{"compound": "Ga5IrSi3O15", "space_group": "P21/m", "system": "carriers: both", "method": "HSE06 with spin-orbit coupling where it matters, averaged at 300 K, over all directions", "HSE06 mean hole effective mass m_h* [m_e]": 5.28}